Simulation summary

Compound  Space group  Theory  Density [g/cm³]  Mean distance to the nearest neighbour [Å]  Lattice constant a [Å]  Lattice constant c [Å]  Mean distance from the Co site to its first shell of neighbours [Å]
Co4N3  I4/mmm  PBEsol  8.115  1.921  3.854  7.652  1.941